DFT results

Within DFT-PBEsol, SrCu2Al9 (space group P6/mmm, hexagonal) is found to have a mean density of states in a window of roughly ±0.4 eV centred on EF of 0.407 states/eV per atom.
VWMo2Si8 (space group Pmmm, orthorhombic) was studied in DFT (LDA), where its mean density of states in a window of roughly ±0.4 eV centred on EF equals 0.259 states/eV per atom.
Sn5GeSi3C3 (space group Cm, monoclinic) (under biaxial strain of +1% in the (010) plane) was studied in r²SCAN+SOC, where its mean density of states in a window of roughly ±0.4 eV centred on EF equals 0.094 states/eV per atom.
Y3ScC2 (space group R-3m, rhombohedral) was studied in DFT-HSE06, where its mean density of states in a window of roughly ±0.4 eV centred on EF equals 0.512 states/eV per atom, its Hill-averaged shear modulus GH equals 38.75 GPa, its polycrystalline Young's modulus (Hill) equals 98.64 GPa, its elastic stiffness constant C11 equals 176.5 GPa, its elastic stiffness constant C12 equals 48.63 GPa and its elastic stiffness constant C13 equals 24.47 GPa.
Within optB88-vdW, W2Mo2Ge3Si5 (space group P4mm, tetragonal) is found to have a mean density of states in a window of roughly ±0.4 eV centred on EF of 0.194 states/eV per atom.
Within MS-PBEl, V4ZrS5Se5 (space group P3m1, trigonal) is found to have a mean density of states in a window of roughly ±0.4 eV centred on EF of 0.478 states/eV per atom, a spin polarization around the Fermi energy of 77.51 % and a maximum spin magnetic moment on a single atom of 1.326 Bohr magnetons.
MnFe2Ga3 (space group Cmmm, orthorhombic) was studied in DFT (LDA), where its mean density of states in a window of roughly ±0.4 eV centred on EF equals 0.788 states/eV per atom and its maximum spin magnetic moment on a single atom equals 2.530 Bohr magnetons.
NiAgBi2 (space group P-3m1) was studied in DFT-r2SCAN, where its mean density of states in a window of roughly ±0.4 eV centred on EF equals 0.390 states/eV per atom and its maximum phonon frequency at Γ (simulation cell) equals 161.8 1/cm.
Within DFT (LDA), PdCu (space group R-3m) is found to have a mean density of states in a window of roughly ±0.4 eV centred on EF of 1.030 states/eV per atom.
CaMgAg2Zn (space group F222) was studied in DFT-r2SCAN, where its mean density of states in a window of roughly ±0.4 eV centred on EF equals 0.437 states/eV per atom and its maximum phonon frequency at Γ (simulation cell) equals 236.1 1/cm.
TaCo3 (space group Fmmm, orthorhombic) was studied in optB88-vdW, where its mean density of states in a window of roughly ±0.4 eV centred on EF equals 1.255 states/eV per atom, its spin polarization around the Fermi energy equals -30.92 % and its maximum spin magnetic moment on a single atom equals 0.877 Bohr magnetons.
MgZr4Cu (space group P4/mmm) was studied in r²SCAN+SOC, where its mean density of states in a window of roughly ±0.4 eV centred on EF equals 0.779 states/eV per atom.
Within DFT (LDA), Zr3CuAu2Ga3Sn3 (space group P-1) is found to have a mean density of states in a window of roughly ±0.4 eV centred on EF of 0.421 states/eV per atom.
Within DFT-r2SCAN, InAl2GaP2Bi2 (space group Amm2) is found to have a mean density of states in a window of roughly ±0.4 eV centred on EF of 0.064 states/eV per atom, a maximum phonon frequency at Γ (simulation cell) of 370.3 1/cm and an excess enthalpy over a mechanical mixture of Amm2 InGa3P2Bi2 and Amm2 InAl3P2Bi2 of 1.668 meV per atom.
Within SG4, CaF2-type nickel disilicide is found to have a mean density of states in a window of roughly ±0.4 eV centred on EF of 0.281 states/eV per atom.
Ti6WMoC4 (space group R3m, rhombohedral) was studied in DFT (LDA), where its mean density of states in a window of roughly ±0.4 eV centred on EF equals 0.743 states/eV per atom.